compound & space group & method & remark & enthalpy of mixing ΔH_mix from the Fm-3m end members PbS and CdS [meV/atom] \\
\hline
cubic CdPb₃S₄ & No. 221 & DFT (PBEsol) & doubtful: the cell and its end members may not have kept one structure & 51.44 \\